zinc-blende-structure ZnS(110), clean, etch step *SH + *SH → *S + H2S(g) (H2S forming from SH and a neighbouring SH; once the site has reacted with 2 HBr), simulation cell with a 1.22 nm² cross-section parallel to the surface by RPBE//r2SCAN+rVV10 (remark: not checked against measurements; other bonds change too; the initial surface may have a lower form) => reaction energy (to separated products), optimal site found 0.11 eV
α-Al₂O₃ (0001), clean surface, ligand transfer O* + PCl3 → O-PCl2* + Cl*, which hands Cl to a top Al atom (originally bonded to 3 O), simulation cell with a 1.37 nm² cross-section parallel to the surface by RPBE//r2SCAN+rVV10 (remark: not checked against measurements; other bonds change too) => reaction energy with the separated reactants as the zero of energy -3.67 eV
Si(110) with all other surface sites terminated by H, reaction SnCl3* + H* → SnCl2* + HCl(g) (elimination from an adsorbed fragment; the group's Cl leaves with the other site's H, and its Sn atom bonds to that site) at two bonded surface atoms (Ge-SnCl3 and Ge-H), calculated in a cell of 1.25 square nanometers by HSE06-D3(BJ)//r2SCAN+rVV10 with a CCSD(T) cluster correction (remark: not checked against measurements) => energy of the separated products relative to the initial state 2.15 eV, ΔEr to the adsorbed state, before desorption 2.06 eV, volatile by-product desorption energy 0.09 eV
Co(CO)₂* ⟶ Co(CO)* + CO* on Al/Co-terminated CoAl(110) with a prior CO areal density of 6.6 per nm², 0.91 nm² of surface per periodic cell by r2SCAN+rVV10//rev-vdW-DF2 (remark: this method puts whole depositions too far uphill; the energy of spin polarization is rev-vdW-DF2's; the program warned about an electronic state; the layer rearranges into a higher form than its reference, and a lower one may exist; the slab's lower magnetic state isn't used) => ΔrE for separately adsorbed species 0.24 eV
clean (111) surface of Ir, reaction WCl4* → WCl3* + Cl* (further dissociation; following WCl5 → WCl4* + Cl*; the grafted W is bonded to four Ir of the surface), cell cross-section 1.02 nm² parallel to the surface by RPBE//r2SCAN+rVV10 (remark: not checked against measurements) => reaction energy -0.06 eV, ΔEr to the product at the lowest-energy site found -0.05 eV
surface reaction CH₃C(CH₃)NCCH₃_ads → CH₃C(CH₃)N_ads + CH₃C_ads on NiAl(100), Al termination by RPBE//rev-vdW-DF2 (remark: not checked against measurements) => ΔrE for separately adsorbed species -1.37 eV
otherwise H-terminated AlN(0001), reaction In(CH3)3(g) + NH2* → NH(In(CH3)2)* + CH4(g) (exchange with a surface group; the two bonds swap partners) at a surface Al atom, 0.75 ML H coverage, H on an adjacent Al, 1.00 nm² surface cell by RPBE//r2SCAN+rVV10 (remark: not checked against measurements; other bonds change too; the surface rearranged as it relaxed) => reaction energy ΔE, separated reactants → separated products -1.29 eV, energy change from separated reactants to products still adsorbed on the surface -1.19 eV, energy of desorption of the gaseous product -0.10 eV
surface reaction SiH₃Cl* → SiH₃* + Cl* on silicon-terminated tetragonal MoSi₂(112) precovered with 4.0 N(CH₃)₂/nm², 1.24 nm² of surface per periodic cell by optB88-vdW//rev-vdW-DF2 (remark: not checked against measurements; an adsorbed state may be short-lived) => ΔrE for separately adsorbed species -0.58 eV